- beta-Si<sub>3</sub>N<sub>4</sub>, Al substitutional on Si complexed with interstitial H, total magnetic moment 0 μB for q = 0 and 1 μB for q = -1, metastable configuration at q = -1: HISS (remark: one charge is never the lowest (negative U); this method missed its lab check) (0/-1) thermodynamic transition level above the valence band edge 6.37 eV, (0/-1) thermodynamic transition level below the conduction band edge 0.25 eV
- NiCl<sub>2</sub> on Al-terminated Ni<sub>2</sub>Al<sub>3</sub>(10-11): detailed balance with unit sticking on rev-vdW-DF2 (remark: this method missed its lab check on binding energies) base-10 logarithm of the desorption rate constant in s⁻¹ at 200 °C -41.1, base-10 logarithm of the desorption rate constant in s⁻¹ at 300 °C -31.1, base-10 logarithm of the desorption rate constant in s⁻¹ at 400 °C -24.0
- fluorinated rutile SnO<sub>2</sub>(110) slab with 9.3 surface F per nm², reaction Sn* + pyridine(g) → Sn(py)* (py = pyridine) at a top Sn atom (originally bonded to 5 O and 1 F), cell area 1.29 nm²: ωB97M-V//r²SCAN+rVV10 (remark: not checked against measurements; a state may be metastable; sensitive to the slab's thickness) ligand uptake energy (negative = exothermic) 0.39 eV
- Si dangling bond back-bonded to three Si atoms near the Al<sub>2</sub>O<sub>3</sub>/Si(001) interface, 0.5 Å into the Si from interface 2, the lower (001) face of Si against Al2O3, total charge 0, reaction: Si-H + HF → Si-F + H2: RPBE (remark: one path at one site in one model; not checked against measurements) energy barrier from the initial state to the transition state 1.03 eV, E<sub>TS</sub> − E<sub>FS</sub> 1.66 eV, energy change of the reaction (products minus reactants) -0.63 eV